Computed values

Crystal, Space group, Case, Functional, Electron work function [eV]
orthorhombic SrSi6, Cmcm, "(110) surface, terminated by 2 Si over 2 Si and Sr", r2SCAN, 3.74
tetragonal Zn2La2SbAsO2, P4mm, "(001) surface, terminated by a half-occupied layer of Sb over 2 Zn", r2SCAN, 5.15
cubic Hf6ScN8, Fm-3m, "(100) surface, terminated by ScHf2N4 over Hf4N4", r2SCAN, 2.70
pyrochlore Ru2Yb2O7, -, "(110) surface, terminated by a half-occupied layer of O over YbRuO3", r2SCAN, 5.68
tetragonal AlPt5P, P4/mmm, "(100) surface, terminated by Pt3P over Pt2Al", r2SCAN, 5.36
L1₂-ordered AgPt3, -, "(110) surface, terminated by 2 Pt over PtAg", r2SCAN, 5.10
Y6GaAl2, Immm, "(110) surface, ending in half a plane of Ga over Y", r2SCAN, 3.40
tetragonal Au2RhSc, P4/mmm, "(100) surface, terminated by a half-occupied layer of RhAu over ScAu", r2SCAN, 4.60
orthorhombic BiSr2GeS5, Cmc21, "(010) surface, terminated by S over S", r²SCAN+rVV10, 4.35
antiperovskite Fe4N, -, "(111) surface, terminated by 4 Fe over N", r2SCAN, 4.72
tetragonal Pd9Mn7, I4/mmm, "(101) surface, terminated by a half-occupied layer of Mn2Pd2 over 2 Pd", r2SCAN, 3.99
rhombohedral AgPt2Ni, R-3m, "(10-11) surface, terminated by Ag over Pt", r2SCAN, 4.69